r²SCAN+rVV10 predicts that Sn at the coincidence interface between Ru(0001) and bilayer graphene (one solute atom per 0.82 nm², matched at 13:16 surface cells, rotated by 13.9°, graphene strained by -1% and -1%) (remark: not checked against measurements; an idealized interface, with no sites tried inside the graphene) has a free-surface segregation energy of a solute from a substitutional site in bulk Ru to the Ru fracture surface (negative if bound) of -2.54 eV. r2SCAN predicts that the Zr_Cu substitutional defect at the (101) symmetric [010]-tilt grain boundary in θ-CuAl₂ (Cu substitutional site, 1.2 Å off the boundary plane, 1 solute/0.92 nm²) (remark: not checked against measurements; a lower structure of the clean boundary exists; may depend strongly on the coverage; it has split into two defects; the solute relaxes over 1 Å off that site) has a solute binding energy relative to a substitutional site in bulk CuAl₂, negative if bound of -1.36 eV. r2SCAN gives TaAl3 [I4/mmm] (D022 structure, under a constant hydrostatic pressure of 8 GPa, in tension along [100], other stresses relaxed, stress and strain counted from the hydrostatic state) (remark: not checked against measurements; in r2SCAN an instability sets in before the peak) a tensile σ_ideal (first true-stress peak) of 27.0 GPa and an engineering strain corresponding to the ideal tensile strength of 14.5 %. r²SCAN+rVV10 predicts that the band of the skeletal bend at C bonded to As and three C (mixed with the rock of CH3 bonded to C; the lower in wavenumber of 2 such; 2 modes per cell) at the reacting site after the step AsH2C(CH3)3(g) → AsHC(CH3)3* + H* (at two bonded surface atoms (bare Al and bare As)) on uncovered AlAs(110) surface (cell area 1.4 nm²) (remark: the product may have lower forms) has a harmonic vibrational frequency (intensity-weighted average) of 389 cm^-1 and a harmonic frequency ω of the deuterated analog (D for H) of 325 cm^-1.